First-principles data

Within hybrid DFT (HSE06), the (100) surface plane of Ca₆Zn₅Sn (Immm) (7.7 Å thick film) is found to have a work function of 3.21 eV.